Simulation summary

r2SCAN run on rhombohedral BaSr2WO6 [R3] finished: calculated least direct gap = 3.57 eV
PBE run on hexagonal Ca6ScPt3 [P63mc] finished: magnetic moment = 0.00 μB per atom
PBE run on orthorhombic Li2Os3B2 [Pbam] finished: formation energy = -0.06 eV per atom
PBE run on Re2O5 [C2/c] finished: magnetic moment = 0.00 μB per atom
r2SCAN run on tetragonal HoPd2Si2 [I4/mmm] finished: density = 8.57 g/cm³, energy above competing phases = -76 meV/atom, states at Fermi level = 0.43 per eV per atom
r2SCAN+rVV10 run on tetragonal AgMn2InTe4 [I-42m] finished: formation energy = -0.43 eV per atom
r2SCAN run on tetragonal TaNiIr2 [P4/mmm] finished: magnetic moment = 0.17 μB per atom
r2SCAN run on tetragonal CsAu2Sb [I41/amd] finished: formation energy = -0.37 eV per atom